DFT results

UB2O6 in C2/c by r²SCAN+rVV10 → exfoliation energy 24.9 meV Å⁻², per-atom exfoliation energy 72 meV/atom, monolayer ionization energy 8.24 eV
AlAgTeS(011) slab in I2<sub>1</sub>2<sub>1</sub>2<sub>1</sub>, S-terminated, with Al beneath, from the bulk band edges by r²SCAN+rVV10 → ionization potential (IP) 5.81 eV
Fe<sub>6</sub>TiGe<sub>6</sub>(0001) slab in P6/mmm, terminated by 2 Ge, with Ge beneath and, on the other side, Ge-terminated, with 3 Fe beneath by r²SCAN → average surface energy 1.28 J/m^2, mean direction-averaged surface stress (tensile positive) 2.7 N/m
CuAg<sub>2</sub>AsO<sub>4</sub> in P1, Mg-for-Cu substitution (Mg<sub>Cu</sub>) by HSE → (0/1+) CTL above the VBM 0.99 eV, donor ionization energy (0/1+) 0.11 eV
rhombohedral YOF, C hopping between interstitial positions, q = -2 by HSE (remark: At the highest saddle the closed shell isn't the lowest electronic state; this method missed its lab check) → diffusion barrier in the (0 0 1) plane 2.47 eV
Bi2MgSe4 in R-3m, Li on Mg's site, in the growth that favours it most by r²SCAN+rVV10 with HSE06 band edges → formation energy with the Fermi level at midgap -0.34 eV
RhLaSi(100) slab in P2<sub>1</sub>3, Si-terminated, with La beneath by r²SCAN → Δz of surface Si (positive away from the slab center) -0.18 Å
PtO2 in P63mc, Pt vacancy by r²SCAN+rVV10 with HSE06 band edges (remark: further charges may be stable) → acceptor ionization energy (1-/0) 0.84 eV, (1-/0) CTL below the CBM 2.21 eV, (2-/1-) CTL above the VBM 2.41 eV, (2-/1-) CTL below the CBM 0.64 eV, (3-/2-) CTL above the VBM 2.99 eV, (3-/2-) CTL below the CBM 0.05 eV